First-principles data

formula  symmetry  case  functional  remark  result
Bi2Sr2CdCu2O8  I4/mmm  -  r2SCAN+rVV10  doubtful  density of states within about 0.4 eV of the Fermi level 0.159 states/eV per atom
W2Hf3C5  I-4m2  -  PET-MAD-S 1.6 (machine-learned potential)  -  shear modulus (Hill average) 67.25 GPa; Young's modulus (Hill average) 180.8 GPa; elastic constant C11 299.3 GPa; elastic constant C12 129.1 GPa; elastic constant C13 151.7 GPa; elastic constant C33 273.1 GPa
ordered In0.4Ga0.6Sb0.2As0.8  R3m  -  DFT (LDA)  -  formation energy -0.19 eV per atom
Ni3Au  Imm2  (010) in-plane biaxial strain of +1%  MACE-MPA-0 (machine-learned potential)  -  energy relative to the unstrained cell 2.504 meV/atom; mean in-plane stress, positive in tension 3.058 GPa